Computed values

BiCaBaF (space group P4/nmm)
functional: HSE06 hybrid DFT
remark: doubtful: it includes the strain energy of another functional's geometry
energy of formation: -2.1 eV per atom

Zn3HgS2Se2 (space group C2)
functional: HSE06 hybrid DFT
mean electron mass: 0.14 electron masses

GaSiO3 (space group P-31m)
functional: DFT (PBEsol)
energy of formation: -2.4 eV per atom

CoV3Hf2 (space group R-3m), ε_[11-20] = +2%, uniaxial
functional: SevenNet-0 (machine-learned potential)
lowest optical phonon at the zone centre (negative if imaginary): 47.07 cm⁻¹

CdAgCuSiSe2Te2 (space group P1)
functional: DFT (PBEsol)
volume: 26 Å³ per atom

zinc-blende SnGe, at 1 gigapascals
functional: r2SCAN meta-GGA
volume: 28 Å³ per atom

Zr3CuZn2 (space group P4mm)
functional: HSE06 hybrid DFT
remark: doubtful: it includes the strain energy of another functional's geometry
energy of formation: -0.2 eV per atom

MgCa4Te2S3 (space group Imm2)
functional: r2SCAN meta-GGA
hole mass (harmonic mean over directions): 0.429 m_e
highest zone-centre vibration of the computed cell: 311.8 cm⁻¹

TiBaAs2O8 (space group P-3)
functional: MS0
energy of formation: -2.3 eV per atom

Au3Si (space group P63/mmc)
functional: r2SCAN meta-GGA
density: 14.80 g/cm³
mean distance from the Au site to its 12 nearest neighbours: 2.918 Å

La4As3Sb (space group Cmmm)
functional: DFT (PBEsol)
remark: without LO-TO splitting
top optical phonon: 161 cm⁻¹

chalcopyrite CdSiSb2
functional: DFT (PBEsol)
shear modulus (Hill average): 24.27 GPa
Young's modulus (Hill average): 62.87 GPa
elastic constant C11: 74.97 GPa
elastic constant C12: 39.39 GPa
elastic constant C13: 41.03 GPa